Computed values

Within AM05, the (100) face of orthorhombic FePtCu [Imm2, No. 44] (film 6.7 angstroms in thickness) is found to have a magnetic moment of 1.1 μB/atom.
The (110) face of tetragonal Ti2Ag3 [P4/nmm, No. 129] (film 9.4 angstroms in thickness) was studied in r²SCAN, where its magnetic moment equals 0.4 μB/atom.